First-principles data

Os (P63/mmc), free-standing 0.69 nm thick (11-20) film, 5 atomic layers, 300 K, current along [1-100] by RPBE on rescaled r2SCAN geometries (remark: not checked against measurements) -> ballistic conductance per width 8.54 G₀/nm, ballistic conductance per cross-sectional area 0.958 ×10¹⁵ S/m², ratio to the bulk's ballistic conductance per area 0.857, ratio to the bulk's conductivity (at the same constant relaxation time) 0.337
gas-phase dissociation BBr3(OMe2) → BBr2(OMe2) + Br by B2GP-PLYP-D3(BJ)//ωB97X-D3(BJ) (remark: not checked against measurements) -> bond dissociation energy at 0 K 4.03 eV
asymmetric [111] tilt grain boundary in fcc Rh with misorientation angle 56.4° and boundary planes (-5 9 -4)/(-18 7 11) by PBEsol + Landauer transport (remark: the same calculation in r2SCAN missed its lab check; may depend on the cell's size; a form of nearly equal energy has another resistance; may not be converged) -> specific resistance 0.422 fΩ m², mean electron reflection probability (incident from the (-5 9 -4) grain) 49.1 %, mean electron reflection probability (incident from the (-18 7 11) grain) 49.5 %, Landauer conductance per area 1.168 ×10¹⁵ S/m²
amorphous In-Ga-Zn-O (In:Ga:Zn = 3:1:1), O atom (bonded to 3 In and 1 Ga; 3.09 Å from the defect) at an O vacancy holding one H (charge +1; as H on metal; the missing O was bonded to 3 In; nearest metals In at 2.1 Å, In at 2.1 Å, In at 2.1 Å, Ga at 3.5 Å and In at 3.8 Å) by r²SCAN (remark: such values missed their lab check; a learned potential made the glass) -> quadrupole coupling C_Q of ¹⁷O -1.94 MHz, field-gradient asymmetry η 0.85
gas-phase reaction InF3(CO) → InF3 + CO by a collision-limit estimate on PBE0-D3(BJ) (remark: not checked against measurements) -> log10 of an upper bound on the high-pressure rate constant in s⁻¹ (200 °C) 11.4, log10 of an upper bound on the high-pressure rate constant in s⁻¹ (300 °C) 12.2, log10 of an upper bound on the high-pressure rate constant in s⁻¹ (400 °C) 12.8
monoclinic HfO2, Li dopant on a Hf site (Li_Hf), μ_tot(q = +1) = 2 μB, μ_tot(q = 0) = 1 μB by HISS (remark: the same atoms are lower as another defect; from an extrapolated curve; such values missed their lab check) -> relaxation energy (charge +1, from the geometry of charge 0) 1.58 eV, Huang Rhys factor (charge +1, from the geometry of charge 0) 41
the gas-phase dissociative electron attachment e⁻ + TaCl4 → TaCl3 + Cl⁻ by PBE0-D3(BJ)//ωB97X-D3(BJ) (remark: not checked against measurements; a ground state's spin is unsure) -> thermochemical threshold energy at 0 K 0.89 eV
clean Si(001)-2x1, rebonded SB-stepped, reaction H2O(g) → OH* + H* (dissociative adsorption) at the two atoms of the upper terrace's last dimer (bare Si and bare Si), lateral cell area of 4.73 nm² by r2SCAN+rVV10 (remark: this method missed its lab check on barriers; the steps were kept buckled, though a level form with spins is lower in some methods) -> activation barrier (from the adsorbed state) 0.49 eV, transition-state energy (relative to the separated reactants) -0.46 eV, reverse barrier 2.14 eV
gas-phase reaction IrCp(C2H4)2 → IrCp(C2H4) + C2H4 by PBE0-D3(BJ) (remark: not checked against measurements) -> bond dissociation enthalpy at 298 K 211.3 kJ/mol, reaction entropy at 298 K and 1 bar 173 J/(mol K)
hydroxylated monoclinic ZrO2(-111) facet bearing 4.5 bridging OH groups per square nanometer, reaction Hf(MeCp)2Me(OMe) → Hf(MeCp)2(OMe)* + Me* (Hf(MeCp)2Me(OMe) = methoxo(methyl)bis(methylcyclopentadienyl)hafnium), A = 1.33 nm², P = 10 Pa by transition-state theory on r2SCAN+rVV10 (remark: this method missed its lab check on sticking probabilities; includes a rearrangement of the surface; the product can fall back, so it assumes a further step that takes 1 s; with estimated vibrations) -> log10 of the net rate per site in s⁻¹, ignoring competing reactions (150 °C) -0.5, log10 of the net rate per site in s⁻¹, ignoring competing reactions (250 °C) -3.3, log10 of the net rate per site in s⁻¹, ignoring competing reactions (350 °C) -5.5, log10 of the net rate per site in s⁻¹, ignoring competing reactions (450 °C) -7.2
AlN(10-10), with one F on each top Al and one H on each top N, after adsorbing 2.2 HF per nm², reaction HF(g) → HF(surface, split or whole), A = 0.93 nm² per surface cell by RPBE//r2SCAN+rVV10 (remark: not checked against measurements; a rebuilt layer, which a real surface needn't reach) -> mean reaction energy (from zero up to this coverage) -0.69 eV, mean reaction energy (from 1.1 per nm² up to this coverage) -1.23 eV
amorphous In-Ga-Zn-O (In:Ga:Zn = 3:2:1), Ga atom (with a share of the trapped electrons; neighbours O at 1.88, 1.92 and 1.94 Å; nearest metal In at 2.62 Å; 2.08 Å from the defect) at an O vacancy holding one H (charge -1; as H on metal; the missing O was bonded to 2 In, 1 Ga and 1 Zn; nearest metals Ga at 2.1 Å, In at 2.1 Å, Zn at 2.4 Å, In at 2.5 Å and In at 3.6 Å) by HSE06 on r2SCAN geometries (remark: such values missed their lab check; a learned potential made the glass; metals trap two of the electrons, and in HSE06 such forms are almost never as stable as charge +1; includes a lasting rearrangement of the glass) -> quadrupole coupling C_Q of ⁷¹Ga 47.0 MHz, field-gradient asymmetry η 0.30
MoH2(EtCp)2/N2H4 thermal ALD process for Mo on Mo(110), doses: 10 Pa for 2 s then 100 Pa for 10 s, with 5 s purges by a mean-field microkinetic model on rev-vdW-DF2 (worse than guessing on published processes) (remark: this model missed its lab check; the precursor already loosens a ligand as it lands; the model has no sink for the precursor's carbon, so any that stays limits growth; saturation is unsure, as dense layers rebuild the surface; no growth of Mo, with solid MoN favoured; that may be false, as this functional puts deposition too far uphill; not yet steady) -> net Mo growth per cycle (100 °C) 0.00 atoms/nm²
silicon on the Ni sublattice at the Σ3 (111)[1-10] symmetric tilt grain boundary in NiAl with the CsCl structure, solute concentration per unit boundary area: 7.04 nm⁻² by r²SCAN -> shortest Si-Ni distance 2.30 Å, shortest Si-Al distance 2.68 Å, Bader charge of the Si solute -0.70 e, expansion normal to the boundary, relative to the clean one 0.57 Å
bixbyite Dy2O3, B dopant on an O site (B_O) by r²SCAN -> distance from the B atom to its nearest neighbour, O (charge +5) 1.49 Å, displacement of the B atom from the lattice site (charge +5) 2.68 Å, distance from the B atom to its nearest neighbour, O (charge +4) 1.49 Å, displacement of the B atom from the lattice site (charge +4) 2.77 Å, distance from the B atom to its nearest neighbour, O (charge +2) 1.40 Å, displacement of the B atom from the lattice site (charge +2) 2.33 Å
a-SiCN:H (21 at.% H, Si46N32C26H28), reaction Si-C + HF → Si-F + H-C of one molecule with one Si-C bond, mean of representative bonds, n = 3 by rev-vdW-DF2 on r2SCAN+rVV10 geometries (remark: barely checked against measurements; the glass is a bond-switching model; this glass's gap and easiest reactions may be those of defects; probably about 0.2 eV too low, to judge by coupled cluster on molecules; many such bonds gave no path) -> transition-state energy (relative to the free gas and the empty glass) 1.05 eV, activation barrier (from the molecule's lowest state beside the bond) 1.13 eV
a-InGaZnO4 at a low density of 5.53 g/cm³, O atom (neighbours Ga at 1.87 Å (which has 3 O), Ga at 1.89 Å (4 O), In at 2.06 Å (6 O); 2.97 Å from the defect) at an O vacancy (charge +1; the missing O was bonded to 3 In and 1 Ga; nearest metals Ga at 1.8 Å, In at 2.3 Å, In at 2.5 Å, In at 2.7 Å and Ga at 3.3 Å) by r²SCAN (remark: not checked against measurements; a learned potential made the glass; this form is never the stable one in HSE06) -> isotropic ¹⁷O hyperfine coupling -31.7 MHz, principal ¹⁷O hyperfine value (smallest in size) -21.4 MHz, principal ¹⁷O hyperfine value (middle in size) -21.9 MHz, principal ¹⁷O hyperfine value (largest in size) -51.7 MHz
process HCl + Ge(OH)3(NHGeH3) → GeH3(NH2) + GeCl(OH)3 in the aqueous phase, 1 molar in pure water, molecules treated as undissociated, explicit solvent omitted by PBE0-D3(BJ)/SMD//B3LYP-D4 (remark: checked against only a few measurements) -> Gibbs energy of reaction at 25 °C -45.2 kJ/mol
a single Ru adatom on one layer of pseudomorphic Ti on Ta(110) by r2SCAN+rVV10 (remark: not checked against measurements; the added element's arrangement is assumed) -> hopping diffusion barrier in the easiest direction 0.518 eV
amorphous Si3N4 with surface densities of 4.3 NH2 and 4.3 NH per nm², reaction C5HF6O2* + H* → Hhfac at a full inhibitor layer of hexafluoroacetylacetone (enol) (bound by Hhfac + NH2* → C5HO2F6* + NH3; 1.7 per nm²), slab cell with a surface area of 1.16 nm² by transition-state theory on optB88-vdW//r2SCAN+rVV10 (remark: r2SCAN+rVV10 missed its lab check on layers' densities and losses; its edge-sharing tetrahedra may be unusually reactive; one patch of a glass that a learned potential made; the slab has a lower form) -> log10 of the net rate per site in s⁻¹, ignoring competing reactions (150 °C) -30.1, log10 of the net rate per site in s⁻¹, ignoring competing reactions (250 °C) -21.4, log10 of the net rate per site in s⁻¹, ignoring competing reactions (350 °C) -15.8, log10 of the net rate per site in s⁻¹, ignoring competing reactions (450 °C) -11.7
intermediate in the aqueous cleavage of the Si-O bond of Si(NH2)(OH)2-OSiH3 (a cluster model of silicon oxynitride) by F⁻, 3 further explicit waters, etchant at 1 mol/L, associative path; at this point: adduct by ωB97M-V/SMD//B3LYP-D4 -> Si-O Wiberg bond order (bond to the leaving group) 0.52, intrinsic atomic orbital charge on the central Si 1.86 e, intrinsic atomic orbital charge on the leaving O -1.03 e, Si-F Wiberg bond order (new bond) 0.46
vapor-phase oxidative addition (OA) step Ru(CH2CHCHCH2)(CO)2 + HCl → RuH(CH2CHCHCH2)Cl(CO)2 by PW6B95-D3(BJ)//ωB97X-D3(BJ) (remark: the same calculation in ωB97M-V missed its lab check on activation energies; part of the path wasn't followed, so the barrier may be higher) -> activation enthalpy at 298 K (from separated reactants, singlet path) -16.2 kJ/mol
two-atom system of uncharged Mo and Lu in free space, most stable electronic state found by scalar-relativistic r2SCAN -> highest occupied orbital energy (0.8 Å apart) -5.58 eV, highest occupied orbital energy (0.9 Å apart) -4.60 eV, highest occupied orbital energy (1 Å apart) -4.13 eV, highest occupied orbital energy (1.1 Å apart) -3.89 eV, highest occupied orbital energy (1.2 Å apart) -3.79 eV, highest occupied orbital energy (1.3 Å apart) -3.73 eV
aqueous cleavage of the Si-N bond of Si(NH2)2(OH)-NHSiH3 (a cluster model of silicon nitride) by acetic acid, explicit solvation by 3 further H2O, 1 mol dm⁻³ etchant, by an associative mechanism by r2SCAN-D4/SMD//B3LYP-D4 (remark: this method missed its lab check; probably overstates the barrier, as another protonated group would leave first; ωB97M-V's Si-N barriers are far below those from measured etch rates) -> Gibbs energy barrier at 25 °C (largest rise from the reactants or any minimum reached first) 58.3 kJ/mol, log10 of the Eyring rate per bond in s⁻¹ (25 °C, 1 mol/L of etchant) 2.6